First-principles data

Ta₃CrAl₂C₂ in P3m1 was studied in SevenNet-l3i5 (machine-learned potential), where its bulk modulus K equals 183 GPa.